Simulation summary

B1 Ga4 N4 Sb1 (space group R3m) by MACE-MPA-0 (machine-learned potential) => average volume per atom 13.4 Å^3/atom
TiGe (space group P4/mmm) by SG4 => average volume per atom 15.3 Å^3/atom